{"compound": "AuBa2In7", "space_group": "P-4m2", "method": "PET-OMAD-S (machine-learned potential)", "remark": "without LO-TO splitting", "top optical phonon [cm⁻¹]": 163}
{"compound": "Nb3S4Se4Ti", "space_group": "P3m1", "method": "vdW-DF-cx", "net moment [μB per atom]": 0.00}